First-principles data

TbPtGe2 (space group Immm)
functional: DFT-r2SCAN
Ge–Ge nearest-neighbor distance: 2.39 Å
distance between the nearest platinum and germanium atoms: 2.48 Å
distance between the nearest terbium and germanium atoms: 3.00 Å

BaNiRuP2 (space group I-4m2)
functional: DFT-r2SCAN
distance between the nearest nickel and phosphorus atoms: 2.29 Å
distance between the nearest ruthenium and phosphorus atoms: 2.29 Å
distance between the nearest barium and phosphorus atoms: 3.37 Å

Na2ZnSi2O6 (space group C2/c)
functional: DFT-r2SCAN
distance between the nearest silicon and oxygen atoms: 1.61 Å
distance between the nearest zinc and oxygen atoms: 1.94 Å
distance between the nearest sodium and oxygen atoms: 2.27 Å

IrPd12Pt3 (space group P4/mmm)
functional: DFT-r2SCAN
distance between the nearest iridium and palladium atoms: 2.73 Å
Pd–Pd nearest-neighbor distance: 2.73 Å
distance between the nearest palladium and platinum atoms: 2.76 Å

CaAu6In2 (space group C2/m)
functional: DFT-r2SCAN
Au–Au nearest-neighbor distance: 2.81 Å
distance between the nearest gold and indium atoms: 2.83 Å
distance between the nearest calcium and gold atoms: 3.02 Å

Sc3FeIn3Ge2 (space group P-62m)
functional: DFT-r2SCAN
distance between the nearest iron and indium atoms: 2.67 Å
distance between the nearest indium and germanium atoms: 2.73 Å
distance between the nearest scandium and iron atoms: 2.86 Å

ThCrB4 (space group Pbam)
functional: DFT-r2SCAN
B–B nearest-neighbor distance: 1.70 Å
distance between the nearest chromium and boron atoms: 2.32 Å
distance between the nearest thorium and boron atoms: 2.72 Å

Tl2AgPuCl6 (space group P21/c)
functional: r²SCAN+U
distance between the nearest silver and chlorine atoms: 2.71 Å
distance between the nearest plutonium and chlorine atoms: 2.72 Å
distance between the nearest thallium and chlorine atoms: 3.20 Å

Ca2Ag6Al3 (space group R-3c)
functional: DFT-r2SCAN
distance between the nearest silver and aluminum atoms: 2.61 Å
distance between the nearest calcium and silver atoms: 3.23 Å

Sr8InBi5 (space group I-4)
functional: r²SCAN+rVV10
distance between the nearest strontium and bismuth atoms: 3.34 Å
distance between the nearest strontium and indium atoms: 3.50 Å

Fr2KZnF6 (space group Fm-3m)
functional: DFT-r2SCAN
distance between the nearest zinc and fluorine atoms: 1.95 Å
distance between the nearest potassium and fluorine atoms: 2.60 Å
distance between the nearest francium and fluorine atoms: 3.24 Å

MgRuGe (space group Pnma)
functional: DFT-r2SCAN
distance between the nearest ruthenium and germanium atoms: 2.43 Å
distance between the nearest magnesium and germanium atoms: 2.80 Å

Rb3Cu2FeCl9 (space group P-3m1)
functional: r²SCAN+U
distance between the nearest copper and chlorine atoms: 2.38 Å
distance between the nearest iron and chlorine atoms: 2.42 Å
distance between the nearest rubidium and chlorine atoms: 3.46 Å

Y2MgRh4Sn3 (space group P-4m2)
functional: DFT-r2SCAN
distance between the nearest rhodium and tin atoms: 2.57 Å
distance between the nearest magnesium and rhodium atoms: 2.66 Å
distance between the nearest yttrium and rhodium atoms: 3.24 Å

Zr2Co2Zn (space group Immm)
functional: DFT-r2SCAN
Co–Co nearest-neighbor distance: 2.24 Å
distance between the nearest cobalt and zinc atoms: 2.52 Å
distance between the nearest zirconium and cobalt atoms: 2.61 Å

Mn2Ni3Ga (space group P-3m1)
functional: DFT-r2SCAN
distance between the nearest nickel and gallium atoms: 2.49 Å
distance between the nearest manganese and nickel atoms: 2.50 Å

MgHfPt2 (space group P4/mmm)
functional: DFT-r2SCAN
distance between the nearest hafnium and platinum atoms: 2.80 Å
distance between the nearest magnesium and platinum atoms: 2.84 Å

Mg2In2S5 (space group P-3m1)
functional: r²SCAN+rVV10
distance between the nearest indium and sulfur atoms: 2.37 Å
distance between the nearest magnesium and sulfur atoms: 2.56 Å

BaSr2Zn4 (space group Immm)
functional: DFT-r2SCAN
Zn–Zn nearest-neighbor distance: 2.66 Å
distance between the nearest strontium and zinc atoms: 3.29 Å
distance between the nearest barium and zinc atoms: 3.51 Å

Na2SnO3 (space group C2/m)
functional: DFT-r2SCAN
distance between the nearest tin and oxygen atoms: 2.10 Å
distance between the nearest sodium and oxygen atoms: 2.28 Å

NiZn (space group C2/m)
functional: DFT-r2SCAN
distance between the nearest nickel and zinc atoms: 2.48 Å

K3Po2S (space group P-62m)
functional: r²SCAN+rVV10
S–S nearest-neighbor distance: 2.15 Å
distance between the nearest potassium and sulfur atoms: 3.13 Å
Po–Po nearest-neighbor distance: 3.17 Å

SrCu2GaSe4 (space group I-42m)
functional: DFT-r2SCAN
distance between the nearest gallium and selenium atoms: 2.41 Å
distance between the nearest copper and selenium atoms: 2.49 Å
distance between the nearest strontium and selenium atoms: 3.13 Å

TaNiPtCu (space group I-4m2)
functional: DFT-r2SCAN
distance between the nearest nickel and copper atoms: 2.68 Å
distance between the nearest tantalum and nickel atoms: 2.68 Å
distance between the nearest tantalum and platinum atoms: 2.68 Å